Simulation summary

RuCu4 (I4/mmm) by hybrid DFT (HSE06) => calculated electronic band gap 0.0 eV
Ca₃Mn₂O₅ (Immm) by hybrid DFT (HSE06) => calculated electronic band gap 0.0 eV
Rb₂Li₂CaZnSe₄ (C222), [010], [001] shear strain component = +2.25% by hybrid DFT (HSE06) => calculated electronic band gap 3.0 eV
Cs₂Cd₂SPo₂ (C2/m), +3% [001] uniaxial strain by DFT (r2SCAN) => calculated electronic band gap 1.4 eV
Cs₂OsO₂F₄ (C2/m), -2.4% [001] uniaxial strain by hybrid DFT (HSE06) => calculated electronic band gap 3.2 eV
MgCdZnO3 (R3m) by hybrid DFT (HSE06) => calculated electronic band gap 2.1 eV
C6N4 (P21/c) by HSE06+D3(BJ) => calculated electronic band gap 3.2 eV
GaAl₂P₂N (Imm2) by DFT (r2SCAN) => calculated electronic band gap 1.2 eV